First-principles data

Calculations on Ge at the Σ5 (001) twist grain boundary in bcc Mo (one solute atom per 0.99 nm²) with RPBE (remark: only its sign in r2SCAN was checked against measurements) yield a Rice-Wang change in cleavage work per impurity atom (negative when embrittling), impurity left in place on cleavage of -0.95 eV.
With RPBE, we obtain for Sc-doped Cu Σ5 (210)[001] symmetric tilt grain boundary (fcc) (one impurity atom per 0.86 nm²) (remark: only its sign in r2SCAN was checked against measurements) an effect of solute on work of separation, per solute atom, Rice-Wang (positive = cohesion-enhancing, negative = embrittling), ground-state solute site on either fracture surface of 0.48 eV.
Calculations on F at the Rh/SiO2 coincidence phase boundary, (111) plane of Rh against the O-terminated (0001) plane of α-quartz SiO2 (1 solute per 0.81 nm², 13:4 surface unit cell match, twist angle 13.9°, SiO2 strain -1.5% and -1.5%) with r²SCAN (remark: this method missed its lab check; an idealized interface, with no sites tried inside the SiO2; a lower, rearranged form isn't counted; the host has moments that may be an artifact; the fracture surfaces are metastable; the bare oxygen-rich face may have a lower form) yield a free-surface minus interface segregation energy per solute atom (Rice-Wang, negative = embrittling), with the solute on the Rh fracture surface of -2.22 eV and a W_sep(segregated) − W_sep(clean), solute on the Rh free surface of -0.44 J/m².
With GGA-PBEsol, we obtain for Al substituting for Si at the coincidence interface of C54 TiSi2(001) with Ru(0001) (one solute atom per 0.79 nm², matched at 1:3 surface cells, rotated by 29.9°, Ru strained by 2% and 1.4%, with a the shortest axis and c the longest) (remark: the same calculation in r2SCAN missed its lab check; an idealized interface, with no sites tried inside the Ru; the conductor would break within itself first) a free-surface minus interface segregation energy per solute atom (Rice-Wang, negative = embrittling), with the solute on the Ru fracture surface of -0.06 eV.
Calculations on Ru substituting for Ti at the (131) twin boundary in C54 TiSi2 (one solute atom per 0.73 nm², with a the shortest axis and c the longest) with RPBE (remark: not checked against measurements) yield a Rice-Wang change in cleavage work per impurity atom (negative when embrittling), impurity left in place on cleavage of -0.41 eV.
Calculations on Cu solute at the Σ3 (111)[1-10] STGB in fcc Ir (one impurity atom per 0.77 nm²) with GGA-PBEsol (remark: only its sign in r2SCAN was checked against measurements) yield an effect of solute on work of separation, per solute atom, Rice-Wang (positive = cohesion-enhancing, negative = embrittling), ground-state solute site on either fracture surface of -0.16 eV.
With GGA-PBEsol, we obtain for S substituting for Co at the coincidence interface of B20 CoSi(001) with Ru(0001) (one solute atom per 0.96 nm², matched at 5:15 surface cells, rotated by 11.6°, Ru strained by 2.5% and -1.4%) (remark: the same calculation in r2SCAN missed its lab check; an idealized interface, with no sites tried inside the Ru; the interface was relaxed in a higher electronic state; the conductor would break within itself first) a free-surface minus interface segregation energy per solute atom (Rice-Wang, negative = embrittling), with the solute on the Ru fracture surface of -3.20 eV.
Calculations on interfacial Co in the Ru(0001)/Ti-TiN(111) coincidence interface (Ti-terminated TiN) (1 solute per 1.01 nm², 16:13 surface unit cell match, twist angle 13.9°, TiN strain 0.3% and 0.3%) with RPBE (remark: the same calculation in r2SCAN missed its lab check; an idealized interface, with no sites tried inside the TiN; the conductor would break within itself first) yield a solute-induced change in the work of separation per solute atom in the Rice-Wang model, solute on the TiN side after fracture (negative = embrittling) of 0.45 eV.
With GGA-PBEsol, we obtain for B at the Σ9 (221)[1-10] symmetric tilt grain boundary in fcc Rh (one solute atom per 0.87 nm²) (remark: only its sign in r2SCAN was checked against measurements) an effect of solute on work of separation, per solute atom, Rice-Wang (positive = cohesion-enhancing, negative = embrittling), ground-state solute site on either fracture surface of 0.58 eV.
With RPBE, we obtain for P substituting for Rh at the Σ3 (112)[1-10] symmetric tilt grain boundary in RhAl with the CsCl structure (one impurity atom per 0.87 nm²) (remark: not checked against measurements) an effect of solute on work of separation, per solute atom, Rice-Wang (positive = cohesion-enhancing, negative = embrittling), ground-state solute site on either fracture surface of -2.35 eV.
Calculations on C at the Mo(110)/β-Si3N4(0001) coincidence interface (1 solute per 1.05 nm², 15:2 surface unit cell match, twist angle 19.5°, Si3N4 strain 3.6% and 1.5%) with RPBE (remark: the same calculation in r2SCAN missed its lab check; an idealized interface, with no sites tried inside the Si3N4; the fracture surfaces are metastable; includes a transfer of charge that parted faces wouldn't have) yield a solute-induced change in the work of separation per solute atom in the Rice-Wang model, solute on the Si3N4 side after fracture (negative = embrittling) of 1.87 eV.
Calculations on Cl substituting for Sc at the coincidence interface of Al3Sc(111) with Ti-terminated TiN(111) (one solute atom per 0.87 nm², matched at 1:4 surface cells, rotated by 0°, TiN strained by -3.4% and -3.4%) with GGA-PBEsol (remark: the same calculation in r2SCAN missed its lab check; an idealized interface, with no sites tried inside the TiN; the conductor would break within itself first) yield a solute-induced change in the work of separation per solute atom in the Rice-Wang model, solute on the Al3Sc side after fracture (negative = embrittling) of -0.74 eV.
With r²SCAN, we obtain for Cl solute at the (11-21)[1-100] symmetrical tilt grain boundary in hcp Ru (one impurity atom per 0.84 nm²) (remark: only its sign was checked against measurements; the host has moments that may be an artifact) a Rice-Wang change in cleavage work per impurity atom (negative when embrittling), impurity left in place on cleavage of -5.05 eV and a change in work of separation per unit area (solute left in its as-cleaved position) of -0.97 J/m².
With r²SCAN, we obtain for S-for-Al substitution at the (112)[1-10] symmetric tilt grain boundary in the θ phase CuAl2 (one impurity atom per 0.83 nm²) (remark: not checked against measurements; the fracture surfaces are metastable) an effect of solute on work of separation, per solute atom, Rice-Wang (positive = cohesion-enhancing, negative = embrittling), ground-state solute site on either fracture surface of -1.76 eV, a change in the Griffith work of interfacial separation due to the solute (most stable site on either fracture surface) of -0.34 J/m² and a segregation energy at the free surface for the solute in its preferred site on either fracture surface, zero at a substitutional site in bulk CuAl2 (negative = segregates) of -2.19 eV.
With GGA-PBEsol, we obtain for Al on the Co sublattice at the Σ3 (112)[1-10] symmetric tilt GB of CaF2-type CoSi2 (one impurity atom per 1.04 nm²) (remark: not checked against measurements; the fracture surfaces are metastable) an effect of solute on work of separation, per solute atom, Rice-Wang (positive = cohesion-enhancing, negative = embrittling), ground-state solute site on either fracture surface of -2.15 eV.
With r²SCAN, we obtain for NiAl(110) / TaN(0001) (WC type, Ta-terminated) coincidence interface containing interstitial H (1 solute per 1.51 nm², 13:20 surface unit cell match, twist angle 16.1°, TaN strain 1.5% and -0.6%) (remark: this method missed its lab check; an idealized interface, with no sites tried inside the TaN; the host has moments that may be an artifact; the conductor would break within itself first) a solute-induced change in the work of separation per solute atom in the Rice-Wang model, solute on the NiAl side after fracture (negative = embrittling) of -0.31 eV and a solute-induced change in the work of separation per unit area, with the solute left on the NiAl fracture surface of -0.03 J/m².